First-principles data

Q: What does HSE06 give for Sn replacing Zr in baddeleyite (ZrO2) (charge -1, spin 1/2, about C1 symmetry, nucleus: O with 2 Zr at 2.01 to 2.12 Å and 1 Sn at 2.07 Å, 2.07 Å from the atom with the most spin) (remark: this charge is never the stable one)?
A: The isotropic ¹⁷O hyperfine coupling a is -63.7 MHz, the axial ¹⁷O hyperfine coupling b (A∥ = a + 2b) is -9.29 MHz, the quadrupole coupling eQVzz/h of ¹⁷O is -2.12 MHz, the field-gradient asymmetry η is 0.43, the net spin on the atom (in its Voronoi cell) is 0.061 electrons and the net s spin on the atom (in its PAW sphere) is 0.007 electrons.

Q: What does DD-PBE0 on HSE06 geometries give for N replacing O adjacent to Si replacing Al in theta-Al2O3 (charge +1, spin 1/2, on the Al site with 4 O at a mean 1.77 Å and the O site with 3 Al at a mean 1.79 Å, about C1 symmetry, nucleus: O with 3 Al at 1.76 to 1.88 Å, 2.73 Å from the atom with the most spin)?
A: The isotropic ¹⁷O hyperfine coupling a is -2.00 MHz, the axial ¹⁷O hyperfine coupling b (A∥ = a + 2b) is -2.59 MHz, the quadrupole coupling eQVzz/h of ¹⁷O is 2.96 MHz and the net spin on the atom (in its Voronoi cell) is 0.012 electrons.

Q: What does PBEsol on HSE06 geometries give for C on O's site next to interstitial H in HfO2 [Pca21] (charge 0, spin 1/2, on the O site with 3 Hf at a mean 2.10 Å, about C1 symmetry, nucleus: O with 3 Hf at 2.04 to 2.19 Å, 2.62 Å from the atom with the most spin) (remark: this charge is never the stable one; the electron may be partly the host's own)?
A: The isotropic ¹⁷O hyperfine coupling a is -18.1 MHz, the axial ¹⁷O hyperfine coupling b (A∥ = a + 2b) is -10.9 MHz, the quadrupole coupling eQVzz/h of ¹⁷O is 1.09 MHz and the net spin on the atom (in its Voronoi cell) is 0.070 electrons.

Task: estimate the r²SCAN on HSE06 geometries result for La replacing Zr adjacent to W replacing Hf in ordered Hf0.5Zr0.5O2 [No. 7] (polar orthorhombic phase, Hf and Zr in alternate (001) planes, charge -3, spin 1, about C1 symmetry, nucleus: O with 1 Hf at 2.02 Å, 1 W at 2.10 Å and 1 La at 2.40 Å, 2.1 Å from the atom with the most spin) (remark: in a test radical the isotropic part was over 25% off the all-electron value).
Answer: isotropic ¹⁷O hyperfine coupling a -5.20 MHz and axial ¹⁷O hyperfine coupling b (A∥ = a + 2b) 2.20 MHz